Calculations on the (001) surface of Mg2Si (Pnma) (16.0 Å film) with EV93 yield a work function φ of 3.3 eV.
Calculations on the (100) surface of BaMg2Sn2 (P4/nmm) (4.9 Å film) with r2SCAN meta-GGA yield a work function φ of 3.2 eV.
Calculations on the (100) surface plane of tetragonal zirconium palladium germanide (Zr₂PdGe₂) (P4/mbm) (9.9 Å film) with HSE06 hybrid DFT yield a work function φ of 3.4 eV.
With optB88-vdW, we obtain for a (100)-oriented tetragonal intermetallic TiTaCu surface (P4/nmm) (6.4 Å film) a work function φ of 3.8 eV.
With DFT (PBEsol), we obtain for the (100) surface plane of tetragonal hafnium titanium tantalum germanide (HfTiTa₂Ge₂) (I4mm) (3.8 Å film) a work function φ of 4.1 eV.
Calculations on a (001)-oriented monoclinic intermetallic TaPt₃Ni surface (C2/c) (4.4 Å film) with DFT (PBEsol) yield a work function φ of 5.2 eV.
With optB88-vdW, we obtain for a (100)-oriented tetragonal NbTi₂C₂N surface (I4mm) (9.2 Å film) a work function φ of 3.8 eV.
With HSE06 hybrid DFT, we obtain for a (110)-cut slab of intermetallic Sc₂PtPd (about 9 Å thick, with Ru for the outermost Pd) a work function φ of 3.9 eV.
With r2SCAN+D3(BJ)-ATM, we obtain for the (110) surface plane of tetragonal titanium tantalum niobium nitride (TiTaNb₂N₄) (P4mm) (8.6 Å film) a work function φ of 2.9 eV.
With r2SCAN meta-GGA, we obtain for the (100) surface plane of tetragonal palladium bismuth telluride (Pd₇BiTe₂) (I4/mmm) (6.5 Å film) a work function φ of 4.5 eV.
With WC, we obtain for a (010)-oriented monoclinic intermetallic V₆Mo₂Mn surface (C2/m) (4.3 Å film) a work function φ of 4.4 eV.
Calculations on the (001) surface plane of monoclinic magnesium ruthenium oxide (MgRuO₄) (P2₁/c) (10.0 Å film) with MS0 yield a work function φ of 5.6 eV.
Calculations on a (11-20)-cut slab of scandium vanadium boride (ScVB₄) (about 8 Å thick, with Lu for the outermost Sc) with DFT (PBEsol) yield a work function φ of 4.3 eV.
Calculations on a (110) film of CoPtCuAl5 (about 8 Å thick) with DFT-LDA yield a work function φ of 4.8 eV.
Calculations on a (11-20)-oriented rhombohedral intermetallic AgCu₃ surface (R-3m) (6.6 Å film) with BEEF-vdW yield a work function φ of 4.4 eV.
Calculations on a (001) film of LaAuIn (about 12 Å thick (on the ordered crystal's own axes), with Sr for the outermost La) with r2SCAN meta-GGA yield a work function φ of 2.7 eV.
With r2SCAN meta-GGA, we obtain for the (001) surface plane of monoclinic palladium silver oxide (PdAgO₂) (P2/m) (14.0 Å film) a work function φ of 5.5 eV.
With r2SCAN meta-GGA, we obtain for a (001) film of ScZrBi (about 8 Å thick (on the ordered crystal's own axes)) a work function φ of 2.7 eV.
With r2SCAN meta-GGA, we obtain for the (100) surface plane of tetragonal strontium palladium silver silicide (SrPdAgSi₂) (I-4m2) (4.3 Å film) a work function φ of 3.3 eV.
With r2SCAN meta-GGA, we obtain for a (010)-oriented orthorhombic intermetallic TiCoAl₄ surface (Amm2) (5.9 Å film) a work function φ of 4.3 eV.
With HSE06 hybrid DFT, we obtain for a (10-10)-cut slab of magnesium lanthanum palladium germanide (MgLaPd₂Ge₂) (about 8 Å thick (on the ordered crystal's own axes), with Ag for the outermost Pd) a work function φ of 4.4 eV.
With WC, we obtain for the (110) surface plane of tetragonal niobium rhodium indium antimonide (Nb₂Rh₂InSb) (I-42d) (8.7 Å film) a work function φ of 4.1 eV.
With DFT (PBEsol), we obtain for a (010)-oriented monoclinic AgTeI surface (C2/m) (8.4 Å film) a work function φ of 5.2 eV.
Calculations on a (110) film of Ca5PdAu4 (about 8 Å thick) with r2SCAN meta-GGA yield a work function φ of 2.8 eV.
Calculations on the (010) surface of Zr2CoNi (P21/m) (8.0 Å film) with DFT-LDA yield a work function φ of 4.2 eV.
With r2SCAN+SOC, we obtain for the (100) surface plane of tetragonal calcium ruthenium iridium silicide (CaRuIrSi₂) (I-4m2) (6.2 Å film) a work function φ of 4.3 eV.
With DFT (PBEsol), we obtain for the (001) surface plane of orthorhombic tantalum nickel germanide (TaNiGe) (Pnma) (10.7 Å film) a work function φ of 4.3 eV.
With DFT (PBEsol), we obtain for the (110) surface of Y3Rh2In (P4/mmm) (7.2 Å film) a work function φ of 3.5 eV.
Calculations on a (110)-cut slab of intermetallic V₂Mo (about 11 Å thick, with Ge for the outermost V) with DFT (PBEsol) yield a work function φ of 4.3 eV.
With WC, we obtain for a (100)-cut slab of intermetallic YRh₂Ga₂ (about 8 Å thick (on the ordered crystal's own axes)) a work function φ of 4.0 eV.
With DFT (PBEsol), we obtain for a (001)-oriented rock salt NpAs surface (14.3 Å film) a work function φ of 3.8 eV.
With mBEEF, we obtain for the (100) surface plane of tetragonal iridium palladium silicide (Ir₂PdSi₂) (P4/mbm) (7.0 Å film) a work function φ of 5.2 eV.